Simulation summary

crystal; symmetry; system; theory; remark; result
clean β-Si₃N₄(0001) slab; -; "B atom (in BF2; bonded to 2 F, and to N of the surface) of reacted BF3 (split into BF2 (on N and Si) and F (on Si)), adsorption density 0.67 nm⁻²"; r2SCAN ΔSCF on r2SCAN+rVV10 geometries; "not checked against measurements; the surface is metastable, as it has a lower form; other products may be lower; less sure, as electrons probably drifted into a level that the hole pulls down"; "B 1s BE shift from B with 3 bonded F neighbors in BF₃ vapor -2.80 eV; screening term in ΔE_B(B 1s) relative to B bound to 3 F in BF₃(g) -3.20 eV"
wurtzite AlN; -; Ca incorporated on the Al sublattice next to B incorporated on the Al sublattice (CaAl–BAl), charge -1, atom: B with 3 N at 1.45 to 1.57 Å, part of the defect; r2SCAN ΔSCF; such values missed their lab check, which had only other elements; "B 1s core-level binding energy shift relative to substitutional B on the Al site in charge state 0 -0.82 eV; B 1s initial-state CLS vs. B_Al (q = 0) -0.95 eV; B 1s XPS shift due to final-state effects (referenced to boron substituting for aluminum in the 0 charge state) 0.13 eV"
MgO; No. 225; B incorporated on the Mg sublattice next to Al incorporated on the Mg sublattice (BMg–AlMg), charge +2, atom: B with 3 O at 1.41 Å and 3 Mg at 2.44 to 2.45 Å, part of the defect; r2SCAN ΔSCF; such values missed their lab check, which had only other elements; "B 1s core-level binding energy shift relative to substitutional B on the Mg site in charge state +1 0.27 eV; B 1s initial-state CLS vs. B_Mg (q = +1) 0.25 eV; B 1s XPS shift due to final-state effects (referenced to boron substituting for magnesium in the +1 charge state) 0.02 eV"
4H-SiC; -; Ge incorporated on the Si sublattice next to B incorporated on the Si sublattice (GeSi–BSi), 4H polytype, charge -1, on the Si site with 4 C at 1.89 to 1.90 Å, atom: B with 4 C at 1.74 to 1.79 Å, part of the defect; HSE06 ΔSCF on r2SCAN geometries; such values missed their lab check, which had only other elements; B 1s core-level binding energy shift relative to substitutional B on the Si site in charge state -1 -0.03 eV